Calculations on the (110) surface of ZrSiO4 (F-43m) (11.7 Å film) with r2SCAN meta-GGA (remark: doubtful: it includes the strain energy of another functional's geometry) yield a surface energy per unit area of 1.53 J m-2.
With DFT-LDA, we obtain for the (11-20) surface plane of nickeline (AsNi) (P63/mmc, No. 194) (5.4 Å thick layer) (remark: doubtful: it includes the strain energy of another functional's geometry) a surface energy per unit area of 1.38 J m-2.
With CHGNet 0.3.0 (machine-learned potential), we obtain for the (110) surface plane of intermetallic TiTaRuCo (P4mm, No. 99) (4.3 Å thick layer) a surface energy per unit area of 1.23 J m-2.
With vdW-DF2, we obtain for the (11-20) surface plane of MnSb2Si (P3m1, No. 156) (5.9 Å thick layer) (remark: doubtful: it includes the strain energy of another functional's geometry) a surface energy per unit area of 0.39 J m-2.
As measured, O2Ti (rutile, P42/mnm) has a mean surface energy of 2.2 J/m² (anhydrous surface). Calculations on the (001) surface plane of alpha-PbO2-type O2Ti (9.8 Å thick layer) with PBEsol+U (remark: doubtful: it includes the strain energy of another functional's geometry) yield a surface energy per unit area of 1.29 J m-2.
Calculations on the (010) surface of Pd2GeSi (Pmc21) (6.3 Å film) with DFT-LDA (remark: doubtful: it includes the strain energy of another functional's geometry) yield a surface energy per unit area of 1.88 J m-2.
With DFT (PBE), we obtain for the (100) surface plane of rutile O2Ru (4.5 Å thick layer) (remark: doubtful: it includes the strain energy of another functional's geometry) a surface energy per unit area of 1.40 J m-2.
Calculations on the (100) surface of IrPdSi2 (Pmn21) (5.3 Å film) with DFT (PBEsol) yield a surface energy per unit area of 2.02 J m-2.
With DFT (PBE), we obtain for the (001) surface plane of A-La2O3 (12.1 Å thick layer) (remark: doubtful: it includes the strain energy of another functional's geometry) a surface energy per unit area of 0.59 J m-2.
With DFT (PBEsol), we obtain for the (010) surface of AuCuIn2O4 (C2/m) (6.6 Å film) a surface energy per unit area of 0.92 J m-2.
With r2SCAN meta-GGA, we obtain for the (100) surface plane of GeSiTi (Fdd2, No. 43) (6.1 Å thick layer) (remark: doubtful: it includes the strain energy of another functional's geometry) a surface energy per unit area of 1.88 J m-2.
Calculations on the (100) surface plane of HfNb3N4 (hafnium niobium nitride) (Imm2, No. 44) (7.5 Å thick layer) with r2SCAN meta-GGA (remark: doubtful: it includes the strain energy of another functional's geometry) yield a surface energy per unit area of 2.66 J m-2.
With DFT-LDA, we obtain for the (010) surface plane of AlAs2In2P (Cm, No. 8) (4.1 Å thick layer) a surface energy per unit area of 0.65 J m-2.
Calculations on the (001) surface plane of C49 Si2Ti (5.3 Å thick layer) with r2SCAN meta-GGA yield a surface energy per unit area of 1.81 J m-2.
Calculations on the (11-20) surface of GaInN2 (R-3m) (7.9 Å film) with PBE+D3(BJ) (remark: doubtful: it includes the strain energy of another functional's geometry) yield a surface energy per unit area of 1.93 J m-2.
With r2SCAN+D3(BJ)-ATM, we obtain for the (110) surface of ScInN2 (P4/mmm) (9.2 Å film) a surface energy per unit area of 1.29 J m-2.
Calculations on the (100) surface plane of intermetallic Mn2Au5 (C2/m, No. 12) (13.5 Å thick layer) with DFT (PBEsol) yield a surface energy per unit area of 1.48 J m-2.
With DFT (PBEsol), we obtain for the (010) surface plane of AgTlTe (silver thallium telluride) (Pnma, No. 62) (9.7 Å thick layer) a surface energy per unit area of 0.33 J m-2.
With PET-MAD-S 1.6 (machine-learned potential), we obtain for the (11-20) surface plane of ordered In0.5Al0.5N (R3m, No. 160) (8.3 Å thick layer) a surface energy per unit area of 1.58 J m-2.
With DFT (PBEsol), we obtain for the (10-10) surface plane of hexagonal Laves phase Cr2Hf (13.0 Å thick layer) a surface energy per unit area of 2.92 J m-2.
With LAK, we obtain for the (100) surface of Ru2GaP (P21) (4.8 Å film) (remark: doubtful: it includes the strain energy of another functional's geometry) a surface energy per unit area of 1.20 J m-2.
With MACE-MPA-0 (machine-learned potential), we obtain for the (100) surface plane of ordered Ba0.5Sr0.5Ti0.5Hf0.5O3 (I-4, No. 82) (8.5 Å thick layer) a surface energy per unit area of 1.06 J m-2.
Calculations on the (10-10) surface plane of wurtzite AlP (10.1 Å thick layer) with DFT (PBE) yield a surface energy per unit area of 0.79 J m-2.
With WC, we obtain for the (11-20) surface of NbVN2 (P3m1) (9.2 Å film) (remark: doubtful: it includes the strain energy of another functional's geometry) a surface energy per unit area of 1.78 J m-2.
Calculations on the (001) surface plane of scheelite-type O4PbW (I41/a, No. 88) (11.9 Å thick layer) with PET-MAD-S 1.6 (machine-learned potential) yield a surface energy per unit area of 0.35 J m-2.
With PET-OMat-S (machine-learned potential), we obtain for the (0001) surface plane of intermetallic EuMg2Bi2 (P-3m1, No. 164) (7.6 Å thick layer) a surface energy per unit area of 0.45 J m-2.
Calculations on the (110) surface plane of SnS2 (tin sulfide) (I-42d, No. 122) (8.1 Å thick layer) with DFT (PBE) (remark: doubtful: it includes the strain energy of another functional's geometry) yield a surface energy per unit area of 0.51 J m-2.
Calculations on the (100) surface plane of GeSc2Te4 (I-4m2, No. 119) (5.9 Å thick layer) with DFT (PBE) yield a surface energy per unit area of 0.13 J m-2.
With DFT (PBEsol), we obtain for the (010) surface plane of FeNi3B4 (iron nickel boride) (Amm2, No. 38) (7.1 Å thick layer) a surface energy per unit area of 2.81 J m-2.
With DFT (PBE), we obtain for the (010) surface of ottemannite Sn2S3 (Pnma) (7.6 Å film) (remark: doubtful: it includes the strain energy of another functional's geometry) a surface energy per unit area of 0.35 J m-2.
Calculations on the (010) surface of Al3InP2Sb2 (Cm) (10.6 Å film) with DFT (PBE) yield a surface energy per unit area of 0.55 J m-2.
Calculations on the (100) surface of PdZnAl4 (I422) (9.3 Å film) with r2SCAN meta-GGA (remark: doubtful: it includes the strain energy of another functional's geometry) yield a surface energy per unit area of 1.06 J m-2.